Computed values

gas-phase conversion of TaI5 to Ta(NH2NH)I4 via protonolysis by N2H4 with release of HI; transition-state theory with Eckart tunneling on ωB97M-V//ωB97X-D3(BJ) (remark: this method missed its lab check on rates; overstated, as the saddle lies below the reactants); log10 of the rate constant in cm³ molecule⁻¹ s⁻¹ (100 °C, high-pressure limit) -9.9; log10 of the rate constant in cm³ molecule⁻¹ s⁻¹ (200 °C, high-pressure limit) -11.0; log10 of the rate constant in cm³ molecule⁻¹ s⁻¹ (300 °C, high-pressure limit) -11.8; log10 of the rate constant in cm³ molecule⁻¹ s⁻¹ (400 °C, high-pressure limit) -12.3